Calculations on Cs3In3As2 (R-3m) with HSE06 (remark: doubtful: it includes the strain energy of another functional's geometry) yield a formation energy from the elements of -0.1 eV atom⁻¹.
With HSE06, we obtain for La4InSnGe4 (P4/m, no. 83) (remark: doubtful: it includes the strain energy of another functional's geometry) a formation energy from the elements of -0.9 eV atom⁻¹.
With LAK, we obtain for RbKHgSb (P-3m1) (remark: doubtful: it includes the strain energy of another functional's geometry) a formation energy from the elements of -0.3 eV atom⁻¹.
With PET-OMat-S (machine-learned potential), we obtain for Sr2YScAu4Zn4 (C2/m, no. 12) a formation energy from the elements of -0.6 eV atom⁻¹.
With PET-OMat-S (machine-learned potential), we obtain for Ba2Rh2Zn (R-3m) a formation energy from the elements of -0.3 eV atom⁻¹.
With PBEsol, we obtain for Sc2Hf2Pd9Pt3 (I4/mmm, no. 139) a formation energy from the elements of -1.0 eV atom⁻¹.
With PBEsol, we obtain for tetragonal Ru2Si3 (P-4c2) a formation energy from the elements of -0.7 eV atom⁻¹.
Calculations on WPt2SSe5 (P3m1) with r²SCAN-L (remark: doubtful: it includes the strain energy of another functional's geometry) yield a formation energy from the elements of -0.3 eV atom⁻¹.
With HSE06+D3(BJ), we obtain for SnSeS (P3m1, no. 156) (remark: doubtful: it includes the strain energy of another functional's geometry) a formation energy from the elements of -0.5 eV atom⁻¹.
Calculations on SnSTe (Cm) with SevenNet-0 (machine-learned potential) (remark: doubtful: it includes the strain energy of another functional's geometry) yield a formation energy from the elements of -0.2 eV atom⁻¹.
Calculations on La4PdIrSn8 (Cm) with PBEsol yield a formation energy from the elements of -0.8 eV atom⁻¹.
Calculations on YScN2 (R-3m, no. 166) with r2SCAN yield a formation energy from the elements of -2.1 eV atom⁻¹.
With PET-OMAD-S (machine-learned potential), we obtain for Ba2Zn2In (C2/c, no. 15) a formation energy from the elements of -0.3 eV atom⁻¹.
With HSE06, we obtain for SrScAgSSe2 (Cmcm) (remark: doubtful: it includes the strain energy of another functional's geometry) a formation energy from the elements of -1.6 eV atom⁻¹.
With PBEsol, we obtain for CrIrGa (P3m1, no. 156) (remark: doubtful) a formation energy from the elements of -0.2 eV atom⁻¹.
With r2SCAN, we obtain for Au6Ag5 (Immm, no. 71) a formation energy from the elements of 0.0 eV atom⁻¹.
Calculations on Sc3Pd2In4 (P-6) with HSE06 yield a formation energy from the elements of -0.8 eV atom⁻¹.
Calculations on Ca2TaO4 (I4/mmm, no. 139) with r2SCAN yield a formation energy from the elements of -3.0 eV atom⁻¹.
With PBEsol, we obtain for Zr3Ir2PdZnIn2 (Amm2, no. 38) a formation energy from the elements of -0.7 eV atom⁻¹.
With r2SCAN, we obtain for BeZnTe2 (Pm) (Pm order with 50% unlike pairs) a formation energy from the elements of -0.5 eV atom⁻¹.
Calculations on CrFe5Cu2 (I4/mmm, no. 139) with PBEsol (remark: doubtful) yield a formation energy from the elements of 0.1 eV atom⁻¹.
Calculations on Ca2Ni3CuGaSi (P3m1, no. 156) with PBEsol yield a formation energy from the elements of -0.4 eV atom⁻¹.
Calculations on Au2CuPbTe4 (I-42m, no. 121) with PBEsol yield a formation energy from the elements of 0.0 eV atom⁻¹.
Calculations on Ba2HfO4 (I4/mmm, no. 139) with rSCAN yield a formation energy from the elements of -3.5 eV atom⁻¹.
With PBEsol, we obtain for Ti2PdNiSi4 (Pm, no. 6) a formation energy from the elements of -0.5 eV atom⁻¹.
With HSE06, we obtain for ordered PbS0.4Se0.4Te0.2 (C2/m, no. 12) (remark: doubtful: it includes the strain energy of another functional's geometry) a formation energy from the elements of -0.5 eV atom⁻¹.
Calculations on Mn3Sn (Pm-3n, no. 223) with LDA (remark: not the ground state; doubtful) yield a formation energy from the elements of 0.3 eV atom⁻¹.
Calculations on C11H17NO3 (P1, no. 1) with r²SCAN+D3(BJ) yield a formation energy from the elements of -0.3 eV atom⁻¹.
Calculations on Co2Ag3 (R-3m) with SevenNet-l3i5 (machine-learned potential) yield a formation energy from the elements of 0.4 eV atom⁻¹.
With RPA@r²SCAN, we obtain for Ca2WTiO6 (C2/m, no. 12) a formation energy from the elements of -2.9 eV atom⁻¹.
Calculations on ordered Cs0.5K0.5InPb (P4mm, no. 99) with PET-MAD-S 1.6 (machine-learned potential) yield a formation energy from the elements of -0.4 eV atom⁻¹.
Calculations on TaMoW6 (Cmmm) with r2SCAN yield a formation energy from the elements of -0.1 eV atom⁻¹.